Ti3Mo3B4 (Amm2), (102) surface plane; r2SCAN; surface energy: 3.22 J/m²